Simulation summary

compound, system, method, remark, result
Zn diffusion along the coincidence interface of Cu(111) with Ta-terminated WC-type TaN(0001), "matched at 4:3 surface cells, rotated by 30°, TaN strained by -0.6% and -0.6%", RPBE, the same calculation in r2SCAN missed its lab check; an idealized interface; may depend on the cell's width, "Q along [-101] (formation + migration) 0.96 eV; Q along [1-21] (formation + migration) 0.96 eV; change in diffusion activation energy from bulk to boundary (direction of lowest activation energy) -0.68 eV; ΔQ + E_seg for the direction of lowest activation energy, with ΔQ = Qgb − Q_bulk -0.73 eV"
Mg diffusing along the Σ11 (113)[1-10] STGB of fcc Ir, -, GGA-PBEsol, the same calculation in r2SCAN missed its lab check, "Q along [1-10] (formation + migration) 3.00 eV; Q along [33-2] (formation + migration) 4.05 eV; change in diffusion activation energy from bulk to boundary (direction of lowest activation energy) -1.59 eV; ΔQ + E_seg for the direction of lowest activation energy, with ΔQ = Qgb − Q_bulk -1.83 eV"
bulk diffusion of O in Mo, -, GGA-PBEsol, "the same calculation in r2SCAN missed its lab check; the path in the bulk is nearly flat, and its top is unsure", "Ea (diffusion, incl. any defect formation) 0.07 eV"
oxygen diffusion along the (10-11)[1-210] symmetric tilt grain boundary in hexagonal close-packed titanium, -, r²SCAN, this method missed its lab check, "Q along [1-210] (formation + migration) 1.99 eV; Q along [10-1-2] (formation + migration) 2.11 eV; change in diffusion activation energy from bulk to boundary (direction of lowest activation energy) -0.26 eV; ΔQ + E_seg for the direction of lowest activation energy, with ΔQ = Qgb − Q_bulk -0.31 eV"
Cl diffusion in bulk hcp Ru, -, GGA-PBEsol, the same calculation in r2SCAN missed its lab check, "Ea (diffusion, incl. any defect formation) 4.08 eV"
Hf diffusion along the coincidence interface of Ru(0001) with Ti-terminated TiN(111), "matched at 16:13 surface cells, rotated by 13.9°, TiN strained by 0.3% and 0.3%", GGA-PBEsol, the same calculation in r2SCAN missed its lab check; an idealized interface, "Q along [2-1-10] (formation + migration) 4.21 eV; Q along [01-10] (formation + migration) 4.21 eV; change in diffusion activation energy from bulk to boundary (direction of lowest activation energy) -0.91 eV; ΔQ + E_seg for the direction of lowest activation energy, with ΔQ = Qgb − Q_bulk -1.20 eV"
"Pt hopping along the Rh/TiN coincidence interface (Rh(111) ∥ TiN(111), Ti-terminated)", "matched at 16:13 surface cells, rotated by 13.9°, TiN strained by -0.4% and -0.4%", RPBE, "the same calculation in r2SCAN missed its lab check; an idealized interface; metastable, as the host can rebuild around the defect", "Q along [-101] (formation + migration) 3.04 eV; Q along [1-21] (formation + migration) 3.04 eV; change in diffusion activation energy from bulk to boundary (direction of lowest activation energy) -0.32 eV; ΔQ + E_seg for the direction of lowest activation energy, with ΔQ = Qgb − Q_bulk -0.63 eV"